DFT results

We ran transition-state theory on r2SCAN+rVV10 on the reaction Si-H + H2S → Si-SH + H2 of one molecule with one Si-H bond in a-Si:H supercell of composition H<sub>12</sub>Si<sub>108</sub> (hydrogen atomic fraction 10%) (one 1.5 Å Si–H bond picked for a low transition state, attacked Si bonded to 1 H and 3 Si, leaving H bonded to 1 Si) (remark: not checked against measurements; a learned potential made the glass; other bonds change too; some cells of the glass have a lower form; may be several orders of magnitude too high; the highest of 3 saddles; a higher saddle may lie on the way; the gap nearly closes, so one determinant may be unreliable; no tunnelling or back reaction) and found that its log10(r/s⁻¹) for the per-bond rate r at 25 °C and an equilibrium gas pressure of 1 bar is -7.3.